Computed values

Mo₃Si (space group Pm3̄n), migration of the Cr interstitial by DFT (r2SCAN) → net atomic charge of Cr from Bader analysis, lowest-energy state 0.05 e, Cr magnetic moment in the lowest-energy configuration 0 μ_B, relaxation volume in the lowest-energy state 18.4 Å³, d_min(Cr-Mo) in the lowest-energy configuration 2.20 Å, d_min(Cr-Si) in the lowest-energy configuration 2.31 Å